r2SCAN on HSE06 geometries run on monoclinic hafnium dioxide (space group P2₁/c), In_Hf–Liᵢ pair, charge -1, spin 1/2, about C1 symmetry, nucleus: O with 4 Hf at 2.12 to 2.28 Å, 2.14 Å from the atom with the most spin (remark: this charge is never the stable one) finished: quadrupole coupling eQVzz/h of ¹⁷O = -0.50 MHz, net spin on the atom (in its Voronoi cell) = 0.081 electrons
PBEsol on HSE06 geometries run on ordered Hf₀.₅Zr₀.₅O₂ (space group Pc), Ga_Hf–La_Zr pair, polar orthorhombic phase, Hf and Zr in alternate (001) planes, charge -1, spin 1/2, about C1 symmetry, nucleus: O with 1 Ga at 1.93 Å, 1 Zr at 2.10 Å, 1 O at 2.13 Å and 1 La at 2.43 Å, 2.13 Å from the atom with the most spin (remark: this charge is never the stable one; the sign means little, as η is near 1) finished: quadrupole coupling eQVzz/h of ¹⁷O = -5.04 MHz
r2SCAN on HSE06 geometries run on corundum (aluminium oxide), Re_Al, charge +2, spin 1, about C1 symmetry, nucleus: O with 1 Re at 1.88 Å and 3 Al at 1.89 to 2.12 Å, 1.88 Å from the atom with the most spin finished: quadrupole coupling eQVzz/h of ¹⁷O = -2.32 MHz, net spin on the atom (in its Voronoi cell) = 0.085 electrons